DFT results

* hexagonal RaHgTeS (P6<sub>3</sub>mc, no. 186): vdW-DF-cx net spin moment 0.00 Bohr magnetons per atom
* CaIn7Sn (Cmmm): r²SCAN net spin moment 0.00 Bohr magnetons per atom
* Li2IrN (Immm): r²SCAN net spin moment 0.00 Bohr magnetons per atom
* monoclinic Li<sub>3</sub>NiMnO<sub>5</sub> (P2/c, no. 13): r2SCAN+U net spin moment 0.00 Bohr magnetons per atom
* hexagonal K<sub>2</sub>Ni<sub>3</sub>As<sub>3</sub> (P-6m2, no. 187): r2SCAN+rVV10 net spin moment 0.00 Bohr magnetons per atom
* CaPbTi2O6 (Pmc21): r²SCAN net spin moment 0.00 Bohr magnetons per atom
* orthorhombic MoPN (Pmn2<sub>1</sub>, no. 31): r²SCAN net spin moment 0.00 Bohr magnetons per atom
* cubic KBaN (F-43m, no. 216): r²SCAN net spin moment 0.00 Bohr magnetons per atom
* Sc2AuSi2 (I4/mmm): r²SCAN net spin moment 0.00 Bohr magnetons per atom
* monoclinic Na<sub>8</sub>PdBi<sub>7</sub>Sb<sub>2</sub> (Pm, no. 6): r²SCAN net spin moment 0.00 Bohr magnetons per atom
* β-indium(II) selenide: vdW-DF3-opt2 net spin moment 0.00 Bohr magnetons per atom
* cubic Li<sub>6</sub>AuZn (Fm-3m, no. 225): r²SCAN net spin moment 0.00 Bohr magnetons per atom
* trigonal Ag<sub>8</sub>O<sub>3</sub> (P-3m1, no. 164): r²SCAN net spin moment 0.00 Bohr magnetons per atom
* monoclinic CaMgTi<sub>2</sub>O<sub>6</sub> (P2<sub>1</sub>/m, no. 11): r²SCAN net spin moment 0.00 Bohr magnetons per atom
* Ag4Hf3S8 (P4332): r²SCAN net spin moment 0.00 Bohr magnetons per atom
* orthorhombic SiHBr (Pmmn, no. 59): r2SCAN+D4 net spin moment 0.00 Bohr magnetons per atom